{"formula": "adsorbed Co cluster of size n = 3 on Ag(111)", "case": "lowest-energy flat-lying configuration", "xc": "r²SCAN+rVV10", "r_min(Co-Co) within the cluster [Å]": 2.36, "shortest distance to a surface Ag atom [Å]": 2.58, "Q_Bader of the cluster [e]": 0.41, "total Hirshfeld spin moment of the cluster [μB]": 6.3, "adhesion energy relative to the free cluster frozen in its supported geometry (positive = bound) [eV]": 4.85}
{"formula": "5-atom Co cluster on TiN(111) capped by 1 ML O occupying the N sites of the following layer", "case": "lowest in energy among the heaped or upright isomers", "xc": "r²SCAN+rVV10", "remark": "an idealized termination", "r_min(Co-Co) within the cluster [Å]": 2.27, "shortest distance to a surface O atom [Å]": 1.99, "Q_Bader of the cluster [e]": 2.24, "total Hirshfeld spin moment of the cluster [μB]": 9.9, "adhesion energy relative to the free cluster frozen in its supported geometry (positive = bound) [eV]": 5.03}